With PBEsol on HSE06 geometries, we obtain for In-site Tc (Tc$_{\mathrm{In}}$) in cubic indium oxide (charge +1, spin 3/2, on the In site with 6 O at a mean 2.18 Å, about S6 symmetry, nucleus: Tc with 6 O at 2.04 Å, part of the defect and with the most spin) (remark: transition-metal guests' couplings missed their lab check; the orbital term is left out, and may be large) a ⁹⁹Tc Fermi contact coupling of -181 MHz and a technetium-99 anisotropic hyperfine coupling b (A∥ = a + 2b) of 6.60 MHz.
Calculations on Ge-site Tc (Tc$_{\mathrm{Ge}}$) in rutile germanium dioxide (charge 0, spin 3/2, about D2h symmetry, nucleus: Tc with 6 O at 1.97 to 1.98 Å, part of the defect and with the most spin) with PBEsol on HSE06 geometries (remark: transition-metal guests' couplings missed their lab check; the orbital term is left out, and may be large) yield a ⁹⁹Tc Fermi contact coupling of -210 MHz and a technetium-99 anisotropic hyperfine coupling b (A∥ = a + 2b) of -6.13 MHz.
Calculations on a Tc substitutional (Tc$_{\mathrm{C}}$) in carbon (C) (Fd$\bar{3}$m) (charge +1, spin 1, about Td symmetry, nucleus: Tc with 12 C at 1.84 to 2.58 Å, part of the defect and with the most spin) with DD-PBE0 on HSE06 geometries (remark: transition-metal guests' couplings missed their lab check; the orbital term is left out, and may be large) yield a ⁹⁹Tc Fermi contact coupling of -189 MHz and a technetium-99 anisotropic hyperfine coupling b (A∥ = a + 2b) of 0.00 MHz.